* 4H-SiC (space group P63mc), complex formed by a F-on-C substitution and a Si antisite on the C site, 4H polytype, charge -1, C1 symmetry, atom: the defect's F, with 1 Si as neighbours: DFT (r2SCAN) (remark: the structure may be metastable in r2SCAN) single-atom (Einstein) wavenumber (stiffest axis, with all other atoms held) 710 cm-1, single-atom (Einstein) wavenumber (middle axis, with all other atoms held) 244 cm-1, single-atom (Einstein) wavenumber (softest axis, with all other atoms held) 173 cm-1